Simulation summary

monoclinic Pd5Pt3Ge4Si4 in Cm by PBE => mean distance from Pd to its 6 nearest neighbours 2.574 Å, mean distance from Pt to its 6 nearest neighbours 2.568 Å
orthorhombic Cu5PdP2As2 in Fmm2 by PBEsol => mean distance from Pd to its 6 nearest neighbours 2.515 Å